tetragonal Sb2S (P4/nmm) by M06-SX → calculated bandgap energy 0.00 eV
tetragonal iron dioxide (P42nm), under uniaxial strain of +1.6% in the [100] direction, other dimensions fixed by PBE0 → calculated bandgap energy 1.84 eV
rhombohedral Sr2MgAg (R3m) by HSE06 → calculated bandgap energy 0.00 eV
tetragonal CsCuC2 (P4/mmm) by LDA+SOC → calculated bandgap energy 1.36 eV